Compound & Case & Functional & Remark & Segregation energy from a substitutional site in bulk Mo (negative if bound) [eV] \\
\hline
vanadium at the Σ9 (114)[1$\bar{1}$0] symmetric tilt grain boundary in bcc molybdenum & substitutional at the most compressed Mo site, one solute per 0.84 nm² & r2SCAN meta-GGA & this method missed its lab check & -0.12 \\